DFT results

According to RPBE//rev-vdW-DF2, the reaction SiCl<sub>4</sub>* → SiCl<sub>3</sub>* + Cl* on Ru/Si-terminated CsCl-type RuSi(110) (remark: not checked against measurements) has a reaction energy (each species adsorbed separately) of -0.61 eV.